DFT results

Within rev-vdW-DF2, solid C9H27ClGe4 (SMILES [CH3][Ge]([CH3])([CH3])[Ge]([Cl])([Ge]([CH3])([CH3])[CH3])[Ge]([CH3])([CH3])[CH3]) (molecular crystal, space group Pa-3, 8 formula units per primitive cell, hypothetical packing copied from the Si analogue) is found to have a mean Ge–Cl bond distance of 2.276 angstrom, a mean Ge–C bond distance of 1.970 angstrom, a mean Ge-Ge bond length of 2.451 Å, a nearest H–H distance between neighbouring molecules of 2.33 angstrom, a shortest intermolecular Cl···H distance of 2.98 angstrom and a shortest intermolecular C···H distance of 2.94 angstrom.